Computed values

crystal & symmetry & case & method & V/N [Å³ per atom] \\
\hline
TaNbCN & Cm & -2.4% axial strain in the [010] direction & MACE-MPA-0 (machine-learned potential) & 10.9 \\